{"compound": "AlMo3", "space_group": "Pm-3n, No. 223", "system": "carbon trapped by the molybdenum vacancy", "method": "r2SCAN+rVV10 on rescaled r2SCAN geometries", "remark": "not checked against measurements", "log10 of the vacancy concentration per host atom required to trap 50% of the C at 100 °C": -26.3, "log10 of the vacancy concentration per host atom required to trap 50% of the C at 400 °C": -14.9, "log10 of the vacancy concentration per host atom required to trap 50% of the C at 800 °C": -9.6}